{"formula": "PbTiO3", "sg": "Pmm2", "case": "N substituting for O (site 1 of 3), under +0.75% of biaxial strain in the (100) plane, 1 in 18", "xc": "PBEsol", "a-axis length [Å]": 3.868, "b [Å]": 3.903, "lattice parameter c [Å]": 4.241, "mean dopant–neighbour distance over the 2 closest atoms [Å]": 2.002, "relative change in volume per atom [%]": 0.508}